compound	symmetry	method	B0 [GPa]
BiSbSTe2	Cm	PET-OMAD-S (machine-learned potential)	26